Simulation summary

CeCuSn in #194 was studied in PBEsol, where its formation energy from the elements equals -0.44 eV per atom.

Pd2GeSi in Pmc21 was studied in PET-MAD-S 1.6 (machine-learned potential), where its formation energy from the elements equals -0.45 eV per atom.

Within PBE, NiPtAg₂Cu₄ in #123 (2 + 2 superlattice) (remark: doubtful: it includes the strain energy of another functional's geometry) is found to have a formation energy from the elements of 0.07 eV per atom.

Ti₂MoWSe₈ in #187 (1 + 1 superlattice) was studied in rev-vdW-DF2, where its formation energy from the elements equals -0.81 eV per atom.

Pb₂CSn in #186 was studied in SevenNet-0 (machine-learned potential), where its formation energy from the elements equals 0.86 eV per atom.

Within MACE-MPA-0 (machine-learned potential), TaNbCN in #25 (2 + 2 superlattice) is found to have a formation energy from the elements of -0.62 eV per atom.

CoCuAs₂P₂ in #1 (4 + 4 superlattice) was studied in PBE, where its formation energy from the elements equals -0.12 eV per atom.

Ag3Au3In2 in P-6m2 was studied in r2SCAN, where its formation energy from the elements equals -0.12 eV per atom.

Na₆ZnSn₂ in #12 was studied in r2SCAN (remark: doubtful: it includes the strain energy of another functional's geometry), where its formation energy from the elements equals -0.23 eV per atom.

Within PBEsol, Ag₂InGaSe₄ in #82 (3 + 3 superlattice) is found to have a formation energy from the elements of -0.39 eV per atom.

Within PBEsol, W₂HfTiO₈ in #51 (2 + 2 superlattice) (remark: doubtful: it includes the strain energy of another functional's geometry) is found to have a formation energy from the elements of -2.54 eV per atom.

CdZnO₂ in #123 was studied in SevenNet-l3i5 (machine-learned potential), where its formation energy from the elements equals -1.06 eV per atom.

HfTiBC in Pc (2 + 2 superlattice) was studied in r²SCAN+rVV10 (remark: doubtful: it includes the strain energy of another functional's geometry), where its formation energy from the elements equals -0.65 eV per atom.

HfGeZr₂O₈ in #1 (2 + 2 superlattice) was studied in PBE, where its formation energy from the elements equals -2.95 eV per atom.

Fe₂CuPtNi₄ in #10 (2 + 2 superlattice) was studied in SevenNet-0 (machine-learned potential), where its formation energy from the elements equals 0.00 eV per atom.

Within AM05, CrMoNi₆ in #11 (2 + 2 superlattice) (remark: not the ground state; doubtful) is found to have a formation energy from the elements of -0.08 eV per atom.

HfZnCd in Imma (1 + 1 superlattice) was studied in PET-OMat-S (machine-learned potential), where its formation energy from the elements equals -0.01 eV per atom.

YFeCuNi3 in P-6m2 was studied in r2SCAN (remark: doubtful: it includes the strain energy of another functional's geometry), where its formation energy from the elements equals -0.21 eV per atom.

HfTiB2 in Pmc21 was studied in r²SCAN+rVV10 (remark: doubtful: it includes the strain energy of another functional's geometry), where its formation energy from the elements equals -0.84 eV per atom.

Within PET-OMat-S+D3(BJ) (machine-learned potential), Ga2PSb in P-4m2 is found to have a formation energy from the elements of -0.18 eV per atom.

Within PET-MAD-S 1.6 (machine-learned potential), ScVAlAs in #6 is found to have a formation energy from the elements of -0.43 eV per atom.

Hf₂Zr₂NbVN₆ in #156 (2 + 2 superlattice) was studied in PBE, where its formation energy from the elements equals -1.43 eV per atom.

Within WC, NiMn in #187 (remark: doubtful: it includes the strain energy of another functional's geometry) is found to have a formation energy from the elements of 0.05 eV per atom.

Within PBE+D3(BJ), Sb₄S₂TeSeI₄ in #6 (1 + 1 superlattice) is found to have a formation energy from the elements of -0.47 eV per atom.

Zr₂Sn₂S₄SeTe₃ in #8 (1 + 1 superlattice) was studied in SevenNet-0 (machine-learned potential), where its formation energy from the elements equals -0.81 eV per atom.

Within PBE, Co2GeSi in P21/m is found to have a formation energy from the elements of -0.36 eV per atom.

Within revTPSS, TiVGe2 in Immm (remark: doubtful: it includes the strain energy of another functional's geometry) is found to have a formation energy from the elements of -0.44 eV per atom.

Mo₂TeSSe₂ in #160 (1 + 1 superlattice) was studied in LDA (remark: doubtful: it includes the strain energy of another functional's geometry), where its formation energy from the elements equals -0.66 eV per atom.

Cs₂SnGeBr₆ in #123 (1 + 1 superlattice) was studied in PBEsol, where its formation energy from the elements equals -1.30 eV per atom.

Within r2SCAN, W2SiGe in Pmm2 is found to have a formation energy from the elements of 0.12 eV per atom.

LaScTaNbO8 in Cm (2 + 2 superlattice) was studied in SevenNet-l3i5 (machine-learned potential), where its formation energy from the elements equals -3.05 eV per atom.

Within PBEsol, Ti₂AlBi in #51 (remark: doubtful: it includes the strain energy of another functional's geometry) is found to have a formation energy from the elements of -0.10 eV per atom.